First-principles data

| crystal | case | functional | remark | result |
|---|---|---|---|---|
| HfN(110)/w-AlN(0001)/HfN(110) heterostructure under short-circuit boundary conditions | 8 cation layers thick, HfN (NaCl structure) strained to the film's in-plane lattice, single-domain state, abrupt interfaces, layer 1 on the negative bound-charge side | r²SCAN+rVV10 | not checked against measurements | polar cation–anion off-centring along the film normal in cation layer 7 0.56 Å; polar cation–anion off-centring along the film normal in cation layer 8 0.59 Å |
| tetragonal P4mm PbZr0.5Ti0.5O3(001) ferroelectric capacitor with Pd(001) electrodes under short-circuit boundary conditions | 17 cation planes thick, ending in PbO, ordered alloy, fcc Pd strained to fit the film, single domain, planes counted from the interface that the polarization points away from | r²SCAN+rVV10 | not checked against measurements; an interface reacted | polar cation–anion off-centring along the film normal in cation layer 7 0.50 Å; polar cation–anion off-centring along the film normal in cation layer 8 0.37 Å; polar cation–anion off-centring along the film normal in cation layer 9 0.50 Å; polar cation–anion off-centring along the film normal in cation layer 10 0.37 Å; polar cation–anion off-centring along the film normal in cation layer 11 0.50 Å; polar cation–anion off-centring along the film normal in cation layer 12 0.37 Å |
| short-circuited Pt(111)/wurtzite Al0.67Sc0.33N(0001)/Pt(111) capacitor | 8 cation planes thick, ordered alloy with zigzag chains of the rarer cation, fcc Pt strained to fit the film, abrupt single-domain model, with Mo in place of the metal of the electrode's first plane at its top interface, polarized away from the top interface, planes counted from the interface that the polarization points away from | r²SCAN+rVV10 | not checked against measurements; an electrode reconstructed | polar cation–anion off-centring along the film normal in cation layer 7 0.55 Å; polar cation–anion off-centring along the film normal in cation layer 8 0.60 Å |
| tetragonal P4mm BaTiO3(001) ferroelectric capacitor with Cr(001) electrodes under short-circuit boundary conditions | 16 cation planes thick, ending in TiO2 below and BaO above, bcc Cr strained to fit the film, abrupt single-domain model, polarized away from the top interface, planes counted from the interface that the polarization points away from | r²SCAN+rVV10 | not checked against measurements | polar cation–anion off-centring along the film normal in cation layer 7 0.14 Å; polar cation–anion off-centring along the film normal in cation layer 8 0.15 Å; polar cation–anion off-centring along the film normal in cation layer 9 0.14 Å; polar cation–anion off-centring along the film normal in cation layer 10 0.15 Å; polar cation–anion off-centring along the film normal in cation layer 11 0.13 Å; polar cation–anion off-centring along the film normal in cation layer 12 0.14 Å |
| BaTiO3(001) thin-film capacitor (polar tetragonal P4mm phase) with O-terminated IrO2(110) electrodes at zero bias (short circuit) | 11 cation planes thick, ending in BaO, rutile IrO2 strained to fit the film, single domain, polarity named as it started, planes counted from the interface that the polarization points away from | r²SCAN+rVV10 | not checked against measurements; the film didn't stay uniform, so its phase and any polarization are only the starting ones; an interface reacted | polar cation–anion off-centring along the film normal in cation layer 7 0.09 Å; polar cation–anion off-centring along the film normal in cation layer 8 0.09 Å; polar cation–anion off-centring along the film normal in cation layer 9 0.12 Å; polar cation–anion off-centring along the film normal in cation layer 10 0.05 Å; polar cation–anion off-centring along the film normal in cation layer 11 -0.01 Å |
| a shorted capacitor of tetragonal (P4mm) PbZr0.5Ti0.5O3 (001) between Pt(001) electrodes | 16 cation planes thick, ending in (Zr,Ti)O2 below and PbO above, ordered alloy, fcc Pt strained to fit the film, abrupt single-domain model, polarized away from the top interface, planes counted from the interface that the polarization points away from | r²SCAN+rVV10 | not checked against measurements | polar cation–anion off-centring along the film normal in cation layer 7 0.43 Å; polar cation–anion off-centring along the film normal in cation layer 8 0.32 Å; polar cation–anion off-centring along the film normal in cation layer 9 0.43 Å; polar cation–anion off-centring along the film normal in cation layer 10 0.32 Å; polar cation–anion off-centring along the film normal in cation layer 11 0.43 Å; polar cation–anion off-centring along the film normal in cation layer 12 0.32 Å |
| a shorted capacitor of tetragonal (P4mm) PbZr0.5Ti0.5O3 (001) between Rh-ended RhAl(001) electrodes | 16 cation planes thick, ending in (Zr,Ti)O2 below and PbO above, ordered alloy, CsCl-type RhAl strained to fit the film, abrupt single-domain model, polarized away from the top interface, planes counted from the interface that the polarization points away from | r²SCAN+rVV10 | not checked against measurements; the electrode is strained by up to 5.2% | polar cation–anion off-centring along the film normal in cation layer 7 0.39 Å; polar cation–anion off-centring along the film normal in cation layer 8 0.30 Å; polar cation–anion off-centring along the film normal in cation layer 9 0.39 Å; polar cation–anion off-centring along the film normal in cation layer 10 0.30 Å; polar cation–anion off-centring along the film normal in cation layer 11 0.39 Å; polar cation–anion off-centring along the film normal in cation layer 12 0.30 Å |
| tetragonal P4mm BaTiO3(001) ferroelectric capacitor with Pt(001) electrodes under short-circuit boundary conditions | 17 cation layers with BaO termination, fcc Pt coherently strained to the film in-plane, ideal abrupt interfaces, single domain, full Pb substitution of the outermost cation plane at the top interface, polarization pointing to the top interface, plane 1 at the bottom interface | r²SCAN+rVV10 | not checked against measurements | polar cation–anion off-centring along the film normal in cation layer 7 0.12 Å; polar cation–anion off-centring along the film normal in cation layer 8 0.14 Å; polar cation–anion off-centring along the film normal in cation layer 9 0.12 Å; polar cation–anion off-centring along the film normal in cation layer 10 0.13 Å; polar cation–anion off-centring along the film normal in cation layer 11 0.12 Å; polar cation–anion off-centring along the film normal in cation layer 12 0.13 Å |